We ran r2SCAN+U on SnMoO2 (P2/c) and found that its volume is 15.2 Å^3/atom.

We ran r²SCAN on MgHfZr2 (P4/mmm, no. 123) and found that its DOS at E_F with SOC is 0.94 per eV per atom and its cohesive energy including spin-orbit coupling is 4.73 eV/atom.

We ran r²SCAN on Hf5Ga (Cmmm) and found that its average volume of hafnium atoms by Bader partitioning is 20.2 Å3 and its average volume of gallium atoms by Bader partitioning is 23.4 Å3.

When SrCoO3 (R-3m, no. 166) is calculated with r2SCAN+U, the color coordinate L* is 76, the CIELAB a* is -2, the CIELAB b* (+ yellow, − blue) is 9 and the C* (CIELAB color) is 9.

We ran r2SCAN+rVV10 on C4H14N2O11S2U (C2/c) and found that its mean atoms-in-molecules (AIM) charge on N is -1.12 e, its mean atoms-in-molecules (AIM) charge on H is 0.30 e, its mean atoms-in-molecules (AIM) charge on U is 3.14 e, its mean atoms-in-molecules (AIM) charge on C is 0.28 e, its mean atoms-in-molecules (AIM) charge on O is -1.31 e and its mean atoms-in-molecules (AIM) charge on S is 4.08 e.

When C13H14O7 (C2/c, no. 15) is calculated with HSE06, the theoretical direct gap E_g^dir is 3.39 eV and the theoretical band gap in the presence of spin-orbit coupling is 3.39 eV.

When La3AgGa2 (P4/mmm, no. 123) is calculated with r²SCAN, the small-sphere absorption in water over the 400–700 nm range is 19 μm²/μm³ and the small-sphere absorption in water over the 700–1350 nm range is 3.7 μm²/μm³.

We ran r2SCAN+rVV10 on K3AsS4 (Pnma) and found that its zz component of the As electric-field-gradient tensor in its principal axis system is -1.96 ×10²¹ V/m², its EFG asymmetry parameter η at the As site is 0.86, its As NQCC (absolute value) is 14.8 MHz and its highest ν_NQR(As) is 8.24 MHz.